1. gaseous TeCl(NiPr2)⁺, doublet, cation of: chloro(diisopropylamido)tellurium: ωB97X-D3(BJ) (remark: the ion is at best metastable) Hirshfeld charge of the tellurium atom 0.58 e, Hirshfeld charge of the chlorine atom -0.01 e, net Hirshfeld charge on the diisopropylamido (NiPr₂) ligand 0.43 e, Hirshfeld spin density on Te 0.43, Hirshfeld spin density on Cl 0.05, NiPr2 ligand Hirshfeld spin population 0.53